Calculated properties

antifluorite magnesium germanide (Fm-3m) | r²SCAN | shear elastic modulus 49.6 GPa | tensile modulus 115 GPa | lateral contraction ratio ν 0.16 | D_calc 3.12 g cm⁻³ | incompressibility K 55.8 GPa | universal anisotropy factor A_U 0.01 [experiment: shear modulus 46.8 GPa (Voigt average from measured stiffnesses), density 3.09 g/cm³ (298 K), bulk modulus 54.6 GPa (Voigt average from measured stiffnesses)]
monoclinic MnCu₆Ge₂ (C2/m) | r²SCAN | formation energy per atom 0.0 eV/atom
monoclinic CuPtTe₄ (P2/m) | r2SCAN+rVV10 | Im ε_inter at ħω = 0.5 eV 89 | Im ε_inter at ħω = 0.75 eV 63 | Im ε_inter at ħω = 1 eV 46 | Im ε_inter at ħω = 1.25 eV 50 | Im ε_inter at ħω = 1.5 eV 38 | Im ε_inter at ħω = 2 eV 22
orthorhombic Pb₆LaO₇Br (Cmcm) | r2SCAN+rVV10 shifted to the HSE06 gap | refractive index n_a at 589 nm 2.43 | n_b(589 nm) 2.44 | refractive index along the c axis at 589 nm 2.51
orthorhombic Sc₂ZrCo (Cmcm) | r²SCAN | optical absorption per unit volume of a small spherical particle in water between 400 and 700 nm 15 μm²/μm³ | optical absorption per unit volume of a small spherical particle in water between 700 and 1350 nm 5.2 μm²/μm³
monoclinic Li₃CuV₄O₁₂ (C2) | r2SCAN shifted to the HSE06 gap | theoretical excess of the optical onset over the energy gap 0.03 eV | direct absorption onset at α = 10 μm⁻¹ 2.08 eV | absorption coefficient at 589 nm from direct transitions 15 per μm | ideal solar cell efficiency η (thickness L = 0.5 μm, direct absorption) 22.9 %
Pt9Sn2Sb (P4/mmm) | r²SCAN | Im ε_inter at ħω = 3 eV 21 | Im ε_inter at ħω = 5 eV 9.5
hexagonal YSc₃Mg₃ (P6₃/m) | r²SCAN | Mg-site V_zz 0.29 ×10²¹ V/m² | EFG asymmetry parameter η at the Mg site 0.62 | magnitude of C_Q(Mg) 1.42 MHz | highest ν_NQR(Mg) 0.400 MHz
rhombohedral La₂MgSiO₆ (R-3) | r2SCAN shifted to the HSE06 gap | refractive index for 589 nm light polarised normal to the c axis 2.05 | refractive index along the c axis at 589 nm 2.04
monoclinic C₄H₇BrINS₂ (Cc) | r2SCAN+rVV10 | shear elastic modulus 5.5 GPa | tensile modulus 14.5 GPa | lateral contraction ratio ν 0.32 | D_calc 2.57 g cm⁻³ | incompressibility K 13.0 GPa | universal anisotropy factor A_U 1.5
triclinic C₆H₁₃Cl₂CoN₅O₄ (P-1) | r2SCAN+rVV10 | nearest-neighbour O–H distance 0.98 angstrom | nearest-neighbour N–H distance 1.04 angstrom | nearest-neighbour C–H distance 1.08 angstrom | smallest nitrogen–nitrogen separation d_min 1.32 angstrom | nearest-neighbour C–N distance 1.34 angstrom | smallest carbon–carbon separation d_min 1.38 angstrom
orthorhombic BaSrZn₁₀ (Pmmm) | r²SCAN | Im ε_inter at ħω = 0.5 eV 78 | Im ε_inter at ħω = 0.75 eV 39 | Im ε_inter at ħω = 1 eV 27 | Im ε_inter at ħω = 1.25 eV 26 | Im ε_inter at ħω = 1.5 eV 27 | Im ε_inter at ħω = 2 eV 28
tetragonal Sc₄Ni₅Zn (P4/mmm) | r²SCAN | λ at the reflectance dip 480 nm | reflectivity at the bottom of the spectral dip 38 %
trigonal RhPdPt (P3m1) | r²SCAN | volume 15 Å³ per atom
orthorhombic Ba₅SrMg₆ (Immm) | r²SCAN | second-order elastic constant C44 17.9 GPa | second-order elastic constant C55 5.3 GPa | second-order elastic constant C66 17.9 GPa
monoclinic C₉H₁₈N₂O₄ (P2₁) | r2SCAN with spin–orbit coupling | valence-band spin splitting 0.00 meV | conduction-electron spin splitting 0.00 meV
trigonal La₂Ag₂GeSi (P3m1) | r²SCAN (remark: metallic, and in good metals electrons carry most of the heat) | bulk/shear modulus ratio 1.78 | longitudinal elastic wave velocity (v_l) 4.42 km/s | transverse elastic wave velocity v_t 2.50 km/s | mean sound speed 2.78 km/s | T_Debye 288 K | κ_L,min 0.63 W m⁻¹ K⁻¹
Sc2Fe3Sn (P63/mmc) | r²SCAN | partial DOS of Sc 3d states at E_F per eV and Sc atom 0.20 | partial DOS of Fe 3d states at E_F per eV and Fe atom 0.40 | partial DOS of Sn 5s states at E_F per eV and Sn atom 0.023 | partial DOS of Sn 5p states at E_F per eV and Sn atom 0.12
orthorhombic Mg₃Ni₂In₇ (Cmmm) | r²SCAN | number of electrons in occupied 3d states per Ni atom 9.0 | band center ε_3d − E_F of occupied Ni states -1.79 eV | number of electrons in occupied 5s states per In atom 1.3 | band center ε_5s − E_F of occupied In states -5.52 eV | number of electrons in occupied 5p states per In atom 2.3 | band center ε_5p − E_F of occupied In states -3.32 eV
orthorhombic ScMgPd (Cmcm) | r²SCAN | reflectance at a wavelength of 450 nm 43 % | reflectance at a wavelength of 550 nm 49 % | reflectance at a wavelength of 633 nm 53 % | reflectance at a wavelength of 650 nm 55 %
tetragonal ScMgZr₂N (P4/mmm) | r²SCAN | magnitude of C_Q(Mg) 0.601 MHz | highest ν_NQR(Mg) 0.180 MHz | Zr-site V_zz -15.3 ×10²¹ V/m² | EFG asymmetry parameter η at the Zr site 0.35 | magnitude of C_Q(Zr) 65.2 MHz | highest ν_NQR(Zr) 19.1 MHz
orthorhombic YNbB₄ (Immm) | r²SCAN | Im ε_inter at ħω = 3 eV 11 | Im ε_inter at ħω = 5 eV 10
triclinic K₂GeVF₆ (P-1) | r2SCAN+U | magnetic moment at the V site 2.27 Bohr magnetons
monoclinic TlZnSnBr₅ (C2/c) | r2SCAN+rVV10 | mean Bader basin volume V_Bader of Tl 33.9 Å^3 | mean Bader basin volume V_Bader of Zn 13.9 Å^3 | mean Bader basin volume V_Bader of Sn 23.7 Å^3 | mean Bader basin volume V_Bader of Br 39.5 Å^3
Cs3KMg2F9 (P-3m1) | r²SCAN | Fermi-level density of states 0.79 per eV per atom
hexagonal Sc₂Fe₆Ge₃ (P-62m) | r²SCAN | number of electrons in occupied 3d states per Sc atom 1.9 | band center ε_3d − E_F of occupied Sc states -2.05 eV | number of electrons in occupied 3d states per Fe atom 6.8 | band center ε_3d − E_F of occupied Fe states -2.52 eV | number of electrons in occupied 4s states per Ge atom 1.5 | band center ε_4s − E_F of occupied Ge states -9.24 eV
Zr2Pt2Ag (P4/mbm) | r²SCAN | shear elastic modulus 51.6 GPa | tensile modulus 140 GPa | lateral contraction ratio ν 0.35 | D_calc 11.9 g cm⁻³ | incompressibility K 158 GPa | universal anisotropy factor A_U 0.27
cubic CuNiTe (F-43m) | r²SCAN | second-order elastic constant C11 135 GPa | second-order elastic constant C12 103 GPa | second-order elastic constant C44 28.2 GPa
monoclinic Na₃Dy₂SbTe₆ (C2/m) | r2SCAN+rVV10 | volume 31 Å³ per atom
rhombohedral RbK₂UBr₆ (R3) | r2SCAN+U | number of electrons in occupied 4p states per Rb atom 6.0 | band center ε_4p − E_VBM of occupied Rb states -11.34 eV | number of electrons in occupied 3p states per K atom 6.0 | band center ε_3p − E_VBM of occupied K states -14.10 eV | number of electrons in occupied 6d states per U atom 1.7 | number of electrons in occupied 5f states per U atom 3.2
rhombohedral LiIn₂S₃Br (R-3m) | r²SCAN | number of electrons in occupied 5s states per In atom 0.9 | band center ε_5s − E_VBM of occupied In states -5.56 eV | number of electrons in occupied 5p states per In atom 1.5 | number of electrons in occupied 3p states per S atom 4.8 | band center ε_3p − E_VBM of occupied S states -1.73 eV | number of electrons in occupied 4p states per Br atom 5.4
Rb2SrGeCl6 (P21/c) | r2SCAN+rVV10 | volume 30 Å³ per atom